First-principles data

| Crystal | Space group | Functional | Remark | Result |
|---|---|---|---|---|
| Al4In4PNAs6 | I-42m, No. 121 | TM | - | hole mass (harmonic mean over directions) 0.159 m_e |
| GaTl2Cs3O6 | C2/m, No. 12 | r²SCAN | doubtful | hole mass (harmonic mean over directions) 1.805 m_e |
| TlAsS2 | P-1, No. 2 | SG4 | - | hole mass (harmonic mean over directions) 0.529 m_e |
| BiSbGa2O6 | Cm | r²SCAN | - | hole mass (harmonic mean over directions) 1.212 m_e |
| SnKBr3 | Cmcm, No. 63 | HLE16 | - | hole mass (harmonic mean over directions) 0.820 m_e |
| Zn4SeSTe2 | I-4, No. 82 | HSE06 | - | hole mass (harmonic mean over directions) 0.343 m_e; energy of mixing from Zn2SeTe and Zn2STe in the I-42d structure 1.218 meV/atom |
| Ag4SiSe4 | Cm, No. 8 | HISS | doubtful | hole mass (harmonic mean over directions) 1.550 m_e |
| Rb3TlLa2In2O8 | C2/m | r²SCAN | - | hole mass (harmonic mean over directions) 0.898 m_e |
| BiNiLa | F-43m, No. 216 | rMS-RPBEl | - | hole mass (harmonic mean over directions) 0.147 m_e |
| PdCaO3 | P6_322, No. 182 | PBEsol | doubtful | hole mass (harmonic mean over directions) 2.896 m_e |
| Ca2Cs2H2ClF3 | Fmmm, No. 69 | MS0 | - | hole mass (harmonic mean over directions) 1.097 m_e |
| Na6AsBi | P-6m2 | r²SCAN | - | hole mass (harmonic mean over directions) 0.167 m_e |
| Li3Al2GaS6 | Cm | r²SCAN | doubtful | hole mass (harmonic mean over directions) 0.642 m_e |
| BPSe4 | I-4 | TM | - | hole mass (harmonic mean over directions) 0.414 m_e |
| LaAlTa2O8 | P2 | HSE06 | doubtful | hole mass (harmonic mean over directions) 2.175 m_e |
| InAlTe3 | Cmc21 | r2SCAN+D3(BJ) | doubtful | hole mass (harmonic mean over directions) 0.724 m_e |